Simulation summary

With r2SCAN+rVV10 shifted to the HSE06 gap, we obtain for orthorhombic C₇H₁₄Br₂O₃ [#31] a photon energy hν at the 1 per micron onset of direct absorption of 6.10 eV, a calculated absorption edge offset above E_g of 0.42 eV, a photon energy hν at the 10 per micron onset of direct absorption of 6.15 eV, an α at 589 nm (direct transitions only) of 0.00 per μm and an ideal solar cell efficiency η (thickness L = 0.5 μm, direct absorption) of 0.0 %.
With r2SCAN+U shifted to the HSE06 gap, we obtain for rutile-type NiF₂ a photon energy hν at the 1 per micron onset of direct absorption of 6.42 eV, a calculated absorption edge offset above E_g of 0.45 eV, a photon energy hν at the 10 per micron onset of direct absorption of 6.65 eV, an α at 589 nm (direct transitions only) of 0.00 per μm and an ideal solar cell efficiency η (thickness L = 0.5 μm, direct absorption) of 0.0 %.
Calculations on orthorhombic F5 Ga1 Sn1 [#71] with r2SCAN shifted to the HSE06 gap yield a photon energy hν at the 1 per micron onset of direct absorption of 5.36 eV, a calculated absorption edge offset above E_g of 1.04 eV, a photon energy hν at the 10 per micron onset of direct absorption of 5.42 eV, an α at 589 nm (direct transitions only) of 0.00 per μm and an ideal solar cell efficiency η (thickness L = 0.5 μm, direct absorption) of 0.0 %.
With r2SCAN+rVV10 shifted to the HSE06 gap, we obtain for orthorhombic Ca1 Se3 Sr2 [#71] a photon energy hν at the 1 per micron onset of direct absorption of 3.71 eV, a calculated absorption edge offset above E_g of 0.69 eV, a photon energy hν at the 10 per micron onset of direct absorption of 3.86 eV, an α at 589 nm (direct transitions only) of 0.00 per μm and an ideal solar cell efficiency η (thickness L = 0.5 μm, direct absorption) of 0.4 %.
With r2SCAN shifted to the HSE06 gap, we obtain for orthorhombic F5 Fr1 Pb1 [#74] a photon energy hν at the 1 per micron onset of direct absorption of 5.16 eV, a calculated absorption edge offset above E_g of 0.53 eV, a photon energy hν at the 10 per micron onset of direct absorption of 5.60 eV, an α at 589 nm (direct transitions only) of 0.00 per μm and an ideal solar cell efficiency η (thickness L = 0.5 μm, direct absorption) of 0.0 %.
With r2SCAN shifted to the HSE06 gap, we obtain for monoclinic Ac1 Li1 O4 Te1 [#11] a photon energy hν at the 1 per micron onset of direct absorption of 4.12 eV, a calculated absorption edge offset above E_g of 0.07 eV, a photon energy hν at the 10 per micron onset of direct absorption of 4.19 eV, an α at 589 nm (direct transitions only) of 0.00 per μm and an ideal solar cell efficiency η (thickness L = 0.5 μm, direct absorption) of 0.0 %.
With r2SCAN+rVV10 shifted to the HSE06 gap, we obtain for rhombohedral Cs3 Nb1 S3 Te1 [#160] a photon energy hν at the 1 per micron onset of direct absorption of 3.09 eV, a calculated absorption edge offset above E_g of 0.02 eV, a photon energy hν at the 10 per micron onset of direct absorption of 3.20 eV, an α at 589 nm (direct transitions only) of 0.00 per μm and an ideal solar cell efficiency η (thickness L = 0.5 μm, direct absorption) of 3.5 %.
Calculations on Ca4PBr5 [C2/m] with r2SCAN+rVV10 shifted to the HSE06 gap yield a photon energy hν at the 1 per micron onset of direct absorption of 2.91 eV, a calculated absorption edge offset above E_g of 0.03 eV, a photon energy hν at the 10 per micron onset of direct absorption of 3.76 eV, an α at 589 nm (direct transitions only) of 0.00 per μm and an ideal solar cell efficiency η (thickness L = 0.5 μm, direct absorption) of 5.3 %.
With r2SCAN+rVV10 shifted to the HSE06 gap, we obtain for monoclinic I1 La1 N2 Th1 [#11] a photon energy hν at the 1 per micron onset of direct absorption of 3.30 eV, a calculated absorption edge offset above E_g of 0.41 eV, a photon energy hν at the 10 per micron onset of direct absorption of 3.98 eV, an α at 589 nm (direct transitions only) of 0.00 per μm and an ideal solar cell efficiency η (thickness L = 0.5 μm, direct absorption) of 1.9 %.
With r2SCAN shifted to the HSE06 gap, we obtain for rhombohedral H4 La2 S1 [#166] a photon energy hν at the 1 per micron onset of direct absorption of 3.16 eV, a calculated absorption edge offset above E_g of 0.36 eV, a photon energy hν at the 10 per micron onset of direct absorption of 3.85 eV, an α at 589 nm (direct transitions only) of 0.00 per μm and an ideal solar cell efficiency η (thickness L = 0.5 μm, direct absorption) of 3.6 %.
Calculations on triclinic Al2 Mg1 Se1 Te3 [#1] with r2SCAN+rVV10 shifted to the HSE06 gap yield a photon energy hν at the 1 per micron onset of direct absorption of 3.22 eV, a calculated absorption edge offset above E_g of 0.28 eV, a photon energy hν at the 10 per micron onset of direct absorption of 3.62 eV, an α at 589 nm (direct transitions only) of 0.00 per μm and an ideal solar cell efficiency η (thickness L = 0.5 μm, direct absorption) of 3.1 %.
With r2SCAN+rVV10 shifted to the HSE06 gap, we obtain for monoclinic Bi1 N3 O9 [#14] a photon energy hν at the 1 per micron onset of direct absorption of 5.13 eV, a calculated absorption edge offset above E_g of 0.01 eV, a photon energy hν at the 10 per micron onset of direct absorption of 5.32 eV, an α at 589 nm (direct transitions only) of 0.00 per μm and an ideal solar cell efficiency η (thickness L = 0.5 μm, direct absorption) of 0.0 %.
With r2SCAN+rVV10 shifted to the HSE06 gap, we obtain for monoclinic C₆H₆AgLiN₄ [#14] a photon energy hν at the 1 per micron onset of direct absorption of 4.56 eV, a calculated absorption edge offset above E_g of 0.03 eV, a photon energy hν at the 10 per micron onset of direct absorption of 4.60 eV, an α at 589 nm (direct transitions only) of 0.00 per μm and an ideal solar cell efficiency η (thickness L = 0.5 μm, direct absorption) of 0.0 %.
With r2SCAN shifted to the HSE06 gap, we obtain for monoclinic Mo3 O12 Y2 [#15] a photon energy hν at the 1 per micron onset of direct absorption of 4.79 eV, a calculated absorption edge offset above E_g of 0.16 eV, a photon energy hν at the 10 per micron onset of direct absorption of 4.95 eV, an α at 589 nm (direct transitions only) of 0.00 per μm and an ideal solar cell efficiency η (thickness L = 0.5 μm, direct absorption) of 0.0 %.
With r2SCAN shifted to the HSE06 gap, we obtain for rhombohedral Hg1 Np1 O6 Pb2 [#146] a photon energy hν at the 1 per micron onset of direct absorption of 3.29 eV, a calculated absorption edge offset above E_g of 0.61 eV, a photon energy hν at the 10 per micron onset of direct absorption of 3.60 eV, an α at 589 nm (direct transitions only) of 0.00 per μm and an ideal solar cell efficiency η (thickness L = 0.5 μm, direct absorption) of 1.6 %.
With r2SCAN+rVV10 shifted to the HSE06 gap, we obtain for monoclinic C₃H₇N₃O₃S [#14] a photon energy hν at the 1 per micron onset of direct absorption of 6.46 eV, a calculated absorption edge offset above E_g of 0.05 eV, a photon energy hν at the 10 per micron onset of direct absorption of 7.17 eV, an α at 589 nm (direct transitions only) of 0.00 per μm and an ideal solar cell efficiency η (thickness L = 0.5 μm, direct absorption) of 0.0 %.
Calculations on monoclinic Cl6 Dy1 Li1 Rb2 [#14] with r2SCAN+rVV10 shifted to the HSE06 gap (remark: 4f levels left out) yield a photon energy hν at the 1 per micron onset of direct absorption of 6.70 eV, a calculated absorption edge offset above E_g of 0.14 eV, a photon energy hν at the 10 per micron onset of direct absorption of 6.84 eV, an α at 589 nm (direct transitions only) of 0.00 per μm and an ideal solar cell efficiency η (thickness L = 0.5 μm, direct absorption) of 0.0 %.
With r2SCAN shifted to the HSE06 gap with spin–orbit coupling, we obtain for hexagonal At1 Li1 O3 [#173] a photon energy hν at the 1 per micron onset of direct absorption of 3.38 eV, a calculated absorption edge offset above E_g of 0.47 eV, a photon energy hν at the 10 per micron onset of direct absorption of 3.64 eV, an α at 589 nm (direct transitions only) of 0.00 per μm and an ideal solar cell efficiency η (thickness L = 0.5 μm, direct absorption) of 1.6 %.
Calculations on triclinic C₁₀H₁₄Cl₆N₄Sn [#2] with r2SCAN+rVV10 shifted to the HSE06 gap yield a photon energy hν at the 1 per micron onset of direct absorption of 4.48 eV, a calculated absorption edge offset above E_g of 1.00 eV, a photon energy hν at the 10 per micron onset of direct absorption of 4.73 eV, an α at 589 nm (direct transitions only) of 0.00 per μm and an ideal solar cell efficiency η (thickness L = 0.5 μm, direct absorption) of 0.3 %.
Calculations on rhombohedral Br1 Cd1 Cl1 [#160] with r2SCAN+rVV10 shifted to the HSE06 gap yield a photon energy hν at the 1 per micron onset of direct absorption of 4.36 eV, a calculated absorption edge offset above E_g of 0.16 eV, a photon energy hν at the 10 per micron onset of direct absorption of 5.30 eV, an α at 589 nm (direct transitions only) of 0.00 per μm and an ideal solar cell efficiency η (thickness L = 0.5 μm, direct absorption) of 0.0 %.
With r2SCAN+U shifted to the HSE06 gap, we obtain for rhombohedral Ni1 O4 Rb1 V1 [#148] a photon energy hν at the 1 per micron onset of direct absorption of 4.17 eV, a calculated absorption edge offset above E_g of 0.00 eV, a photon energy hν at the 10 per micron onset of direct absorption of 4.53 eV, an α at 589 nm (direct transitions only) of 0.00 per μm and an ideal solar cell efficiency η (thickness L = 0.5 μm, direct absorption) of 0.0 %.
With r2SCAN+U shifted to the HSE06 gap, we obtain for monoclinic U₂(C₂O₄)F₆·2H₂O [#15] a photon energy hν at the 1 per micron onset of direct absorption of 3.49 eV, a calculated absorption edge offset above E_g of 0.00 eV, a photon energy hν at the 10 per micron onset of direct absorption of 6.30 eV, an α at 589 nm (direct transitions only) of 0.00 per μm and an ideal solar cell efficiency η (thickness L = 0.5 μm, direct absorption) of 0.9 %.
With r2SCAN shifted to the HSE06 gap, we obtain for K2MgF4 [I4/mmm] a photon energy hν at the 1 per micron onset of direct absorption of 9.01 eV, a calculated absorption edge offset above E_g of 0.17 eV, a photon energy hν at the 10 per micron onset of direct absorption of 9.60 eV, an α at 589 nm (direct transitions only) of 0.00 per μm and an ideal solar cell efficiency η (thickness L = 0.5 μm, direct absorption) of 0.0 %.
Calculations on monoclinic CH₃O₃ [#14] with r2SCAN+rVV10 shifted to the HSE06 gap yield a photon energy hν at the 1 per micron onset of direct absorption of 5.25 eV, a calculated absorption edge offset above E_g of 0.09 eV, a photon energy hν at the 10 per micron onset of direct absorption of 6.66 eV, an α at 589 nm (direct transitions only) of 0.00 per μm and an ideal solar cell efficiency η (thickness L = 0.5 μm, direct absorption) of 0.0 %.